CdSnO3 (R3c) was studied in MACE-MPA-0 (machine-learned potential), where its C44 equals 66.45 GPa, its isotropic Poisson ratio (VRH) equals 0.302, its polycrystalline longitudinal sound velocity equals 5.722 km s⁻¹, its S-wave velocity of the polycrystalline material equals 3.045 km s⁻¹ and its elastic Debye temperature θD equals 432.5 K. In experiments on CdSnO3 (perovskite structure, Pnma), the longitudinal speed of sound is 6.33 km/s (polycrystal) and the transverse speed of sound is 3.38 km/s (polycrystal). Within GFN1-xTB (tight binding), In5P4As (I-4) is found to have a C44 of 30.38 GPa, an isotropic Poisson ratio (VRH) of 0.340, a Vickers hardness HV from an empirical formula of 3.502 GPa, a polycrystalline longitudinal sound velocity of 4.469 km s⁻¹, a S-wave velocity of the polycrystalline material of 2.203 km s⁻¹ and an elastic Debye temperature θD of 245.9 K. Within DFT (PBEsol), AuCuInGaSe4 (I-4) is found to have a C44 of 24.96 GPa, a maximum zone-centre phonon frequency ω_max of the modelled cell of 237.3 cm⁻¹, an isotropic Poisson ratio (VRH) of 0.359, a polycrystalline longitudinal sound velocity of 3.751 km s⁻¹, a S-wave velocity of the polycrystalline material of 1.759 km s⁻¹ and an elastic Debye temperature θD of 204.1 K. MgZrIrGa (F-43m) was studied in r2SCAN meta-GGA, where its C44 equals 99.32 GPa and its isotropic Poisson ratio (VRH) equals 0.338.